DFT results

Co at an interstitial site (Co_{i}) in AlN (defect charge +1, spin magnetic moment 2 μ_B) was studied in DFT-PBEsol, where its cobalt–aluminum separation for the 4th to 6th closest neighbouring aluminum atoms equals 2.42 Å and its bond-stretching force constant k between Co and its 4th through 6th closest Al atoms equals 4.0 eV/Å².